DFT results

Mo2GaC MAX phase / r²SCAN / logarithmic mean energy of the phonons that couple in r2SCAN 20.4 meV / London penetration depth without defects in r2SCAN 51 nm / coherence length without defects in r2SCAN 36 nm / spread of the superconducting gap over the Fermi surface in r2SCAN 53 % / product of λ and the phonons' mean square energy in r2SCAN 826 meV²